Computed values

HSE06 hybrid DFT predicts that La₂₃NaO₄₈PV₇ [Pm, No. 6] (remark: the magnetic order is undecided) has a net moment of 0.17 μB per atom.